| crystal | symmetry | system | method | remark | result |
|---|---|---|---|---|---|
| flat-constrained layered hexagonal GaN with 2.08% P substitution on the anion sublattice | - | stress-free, Ga48PN47 cell | DFT-PBEsol | not checked against measurements | a-axis lattice constant 3.317 angstrom; cell parameter c 4.785 angstrom |
| the reaction O3* → O2* + O* on Ir(211) precovered with 1.6 hfac per nm² | - | 1.82 nm² cell, hfac: hexafluoroacetylacetonate | RPBE//rev-vdW-DF2 | a stray imaginary mode, so a lower structure may lie near; no saddle was found on the path | energy of the highest point on the proposed reaction path with respect to the isolated adsorbed products 3.06 eV; Ea,app along the proposed path (gas-phase reactant as reference) -2.80 eV |
| Br adsorbed on clean ZrN(100), coverage 9.5 nm⁻² | - | reaction HBr(g) → Br(surface) + 1/2 H2(g), 0.84 nm² cell | rev-vdW-DF2//r²SCAN+rVV10 | not checked against measurements | ΔEr averaged over coverage from 0 to this value -1.69 eV |
| isolated Al adatom at an Mg-alloyed A-type step edge on Al(111) (Mg in alternate edge sites) | - | - | transition-state theory on PBEsol with r²SCAN+rVV10's prefactor | the same calculation in r2SCAN+rVV10 missed its lab check on barriers; the adatom is metastable, as it's lower once it enters or rearranges the surface; the added element's arrangement is assumed | single-path rate of adatom descent at the step via the hopping mechanism at 25 °C 0.82 s⁻¹; single-path rate of adatom descent at the step via the hopping mechanism at 100 °C 360 s⁻¹; single-path rate of adatom descent at the step via the hopping mechanism at 250 °C 370000 s⁻¹; single-path rate of adatom descent at the step via the hopping mechanism at 400 °C 1.7e+07 s⁻¹ |
| the reaction Pt(CH3)2(CO)2* → Pt(CH2)(CH3)(CO)2* + H* on Si-terminated PtSi(011) (axes b < a < c) precovered with 17.7 Pt per nm² | - | 1.58 nm² cell | optB88-vdW//rev-vdW-DF2 | the same calculation in rev-vdW-DF2 missed its lab check on clean surfaces' barriers; the surface itself rearranges; only an estimate, as no saddle converged | transition-state energy relative to the gas-phase reactant -1.80 eV |
| the reaction Ru(cymene)(tmm)* → Ru(CH2C(CH)CH2)(cymene)* + H* on Ru(0001) precovered with 1.9 tmm per nm² | - | 1.59 nm² cell, cymene: p-cymene, tmm: trimethylenemethane | harmonic transition-state theory on RPBE//rev-vdW-DF2 | the barrier may be too low, as DFT didn't follow the whole path; any barrier to entering the layer is left out; may be too fast, as any rise to the separated fragments isn't counted | base-10 logarithm of the reaction probability per incident gas molecule at 300 °C, if not blocked by the layer -25.9 |
| H-terminated Si(111) (one H per top-layer Si atom) | - | Br atom (bonded to Si of the surface; one of 2 alike) of reacted Br2 (split into 2 × Br (on Si)), coverage 0.87 per nm² | r²SCAN+rVV10 | other products may be lower | bromine–silicon bond distance to the surface 2.25 angstrom; height relative to the topmost heavy atom of the surface before adsorption 2.2 angstrom |
| Al3Ni2 | P-3m1 | carbon diffusing interstitially, in the slowest direction, along [001] | PBEsol + harmonic transition-state theory on rescaled r²SCAN geometries and vibrations | not checked against measurements | base-10 logarithm of the diffusivity D (m²/s) at 100 °C -17.5; base-10 logarithm of the diffusivity D (m²/s) at 400 °C -12.7; base-10 logarithm of the diffusivity D (m²/s) at 800 °C -10.4; log10 of the diffusion pre-exponential factor D0 (m²/s) at 400 °C -6.7 |